Simulation summary

When the niobium tin germanide Nb3SnGe5 (space group C2) is calculated with MACE-MPA-0 (machine-learned potential), the shear modulus (Hill average) is 95.95 GPa, the Young's modulus (Hill average) is 244.2 GPa, the Poisson's ratio (Hill average) is 0.273, the longitudinal speed of sound in a polycrystal is 6.102 km/s, the transverse speed of sound in a polycrystal is 3.412 km/s and the elastic Debye temperature is 439.5 K. We ran GGA-PBEsol on Ca2AlNbO6 (space group Fm-3m) and found that its mean electron effective mass is 0.79 m_e. We ran HISS on CO2-III (space group Cmce) and found that its calculated band gap is 9.33 eV. When CoAgAl6 (space group R-3) is calculated with r²SCAN, the lowest optical phonon at the zone centre (negative if imaginary) is -96.04 cm⁻¹. When intermetallic TaNi (space group Pnma) is calculated with GGA-PBEsol, the volume is 14.1 Å³/atom. When ordered Ga0.375Al0.625P0.125As0.875 (space group R3m) (P = 3 GPa) is calculated with r²SCAN, the mean electron effective mass is 0.33 m_e. We ran BLYP on the strontium titanium niobium oxide Sr2TiNbO6 (space group C2/m) and found that its density of states within about 0.2 eV of the Fermi level is 0.234 states/eV per atom. When the rubidium vanadium bromide RbVBr6 (space group F-43m) (ε_[001] = +4.5%, uniaxial) is calculated with vdW-DF-cx (remark: doubtful: the gap is so narrow that the bands may be crossed or inverted), the calculated band gap is 0.03 eV. When In4Al2Sb3As3 (space group P-4m2) ((001) in-plane biaxial strain of +1.2%) is calculated with GGA-PBEsol, the reflectance at 589 nm is 39.80 %, the refractive index at 589 nm is 3.951, the refractive index at 193 nm is 0.807 and the extinction coefficient at 193 nm is 2.190. When intermetallic TiNbW2Al12 (space group Pmmm) is calculated with GGA-PBEsol, the density of states within about 0.4 eV of the Fermi level is 0.353 states/eV per atom, the shear modulus (Hill average) is 98.80 GPa, the Young's modulus (Hill average) is 239.2 GPa, the Poisson's ratio (Hill average) is 0.211, the longitudinal speed of sound in a polycrystal is 6.880 km/s and the transverse speed of sound in a polycrystal is 4.164 km/s. We ran r²SCAN on Rb2CdGeSe4 (space group C2) (remark: doubtful) and found that its hole mass (harmonic mean over directions) is 1.437 m_e. We ran HSE on intermetallic Rh2CoPtAl4 (space group R-3m) and found that its net magnetic moment is 0.23 μB/atom. When BaYPdNiO5 (space group P4mm) is calculated with SOGGA, the calculated band gap is 0.00 eV. When the thallium bismuth fluoride TlBiF6 (space group R-3) is calculated with r²SCAN, the volume is 16.3 Å³/atom. When C14H12F12I2N2 (space group P-1) (P = 4 GPa) is calculated with rVV10 (remark: doubtful: two programs disagree under rVV10), the mean electron effective mass is 6.03 m_e. We ran AM05 on Ni2Cu (space group P-3m1) (+1.5% biaxial strain in the (0001) plane) and found that its density of states within about 0.2 eV of the Fermi level is 1.411 states/eV per atom, its mean Fermi velocity is 2.368 10⁵ m/s, its spin polarisation near the Fermi level is -68.44 %, its largest spin moment on one atom is 0.441 μB, its energy relative to the unstrained cell is 7.766 meV/atom and its mean in-plane stress, positive in tension is 6.736 GPa.